First-principles data

Q: What does r2SCAN+rVV10 give for rhombohedral Y₄GeS₃ in #166?
A: The modulus of rigidity is 54 GPa and the modulus of elasticity in tension is 135 GPa.

Q: What does r2SCAN+rVV10 give for monoclinic CaNb₄O₈ in #8?
A: The ρ is 5.65 g/cm3, the energy relative to competing phases is -9 meV atom⁻¹, the E_coh per atom is 6.93 eV per atom and the density of states at the Fermi level is 0.21 per eV per atom.

Task: estimate the r2SCAN+U result for a (1̄11)-oriented triclinic ordered MnGe₀.₀₆₂₅Si₀.₉₃₇₅O₃ surface in #1.
Answer: surface energy γ 0.86 J/m2

Task: estimate the r2SCAN+U+rVV10 result for the (101) surface of Ni2SbAsO6 in P-1.
Answer: surface energy γ 0.99 J/m2